[r2SCAN + SOC] Co3RuS8 (cobalt ruthenium sulfide) (R-3, #148): magnetic anisotropy constant = 0.020 MJ/m³, magnetic anisotropy energy = 0.0070 meV per magnetic atom
[DFT (r2SCAN)] spinel Co3Se4 (Fd-3m): Neel temperature = 229 K, mean field temperature = 323 K, Curie Weiss temperature = -273 K, magnon bandwidth = 65 meV, fastest magnon speed = 29 km/s